{"compound": "amorphous InGaZnO4 of low density (4.75 g/cm³)", "system": "Ga atom (bonded to 4 O; 3.73 Å from the defect) at an O vacancy holding one H (charge -1; as H on metal; the missing O was bonded to 2 In, 1 Ga and 1 Zn; nearest metals Ga at 1.7 Å, Zn at 2.6 Å, In at 2.6 Å, In at 3.0 Å and Zn at 3.4 Å)", "method": "r²SCAN", "remark": "not checked against measurements; a learned potential made the glass; it may ionize in a larger cell; metals trap two of the electrons, and in HSE06 such forms are almost never as stable as charge +1; includes a lasting rearrangement of the glass; without the cell's charged background, about 0.2 eV higher per unit of positive charge; with the core hole its sign may differ", "initial-state Ga 1s binding-energy shift (relative to its element's mean in the defect-free film) [eV]": -0.33, "initial-state Ga 1s binding-energy shift (relative to the same atom without the defect) [eV]": -0.43}